With harmonic transition-state theory on RPBE//rev-vdW-DF2, we obtain for *MoO2Br2 + *SiH3 → *MoO2Br + *SiH3Br on Si-terminated Mo3Si(110) (remark: close to its periodic image, so may depend on the cell's size; a lower path, on which other bonds change too, may exist) a log10 of the forward rate constant in s⁻¹ (200 °C, per site at unit coverages) of 4.5, a log10 of the forward rate constant in s⁻¹ (300 °C, per site at unit coverages) of 5.9, a log10 of the forward rate constant in s⁻¹ (400 °C, per site at unit coverages) of 6.9 and a log10 of the backward rate constant in s⁻¹ (300 °C, per site at unit coverages) of 2.7.
Calculations on a surface Ta atom (bonded to 10 Ta, and to O of the adsorbate; level with the adsorbate-free surface's top heavy atom; one of 3 alike) beside the adsorbed product of the step Ru(dmbd)(CO)3 → Ru(dmbd)(CO)2* + CO* (dmbd = 2,3-dimethylbutadiene) on bare Ta(110) slab (0.81 nm⁻² coverage) with RPBE ΔSCF on r2SCAN+rVV10 geometries (remark: its lab check passed, but had no case like this; the product may have lower forms) yield a core-level Ta 4f7/2 binding energy (from the Fermi level, calibrated to one measured line) of 22.14 eV and a core-level Ta 4f7/2 binding-energy shift (relative to the substrate's own line) of 0.57 eV.
With B3LYP-D4/C-PCM with no outer waters, we obtain for aqueous [TiO(H3SiO4)(OH)2]⁻ (tetrahedral, singlet, ligand bound by 1 O, protonated at O ×3; ligand, in any protonation state: silicate) a bond length from Ti to the ligand's O of 1.898 Å, a bond length from Ti to oxo of 1.685 Å, a shortest bond length from Ti to hydroxide of 1.869 Å and a longest bond length from Ti to hydroxide of 1.882 Å.
Calculations on Pca2₁ ZrO2 with 6.25% La on cation sites and 3.12% F on anion sites (zero external stress, one Zr30La2O62F2 SQS supercell, one domain, index 1 for the long axis and 3 for the polar axis, pointing along P relative to fluorite) with r2SCAN+rVV10 (remark: not checked against measurements) yield a piezoelectric constant e33 of -1.69 C/m², a piezoelectric constant e31 of -1.73 C/m², a piezoelectric constant e32 of -1.67 C/m², a piezoelectric constant e15 of -0.26 C/m² and a piezoelectric constant e24 of 0.79 C/m².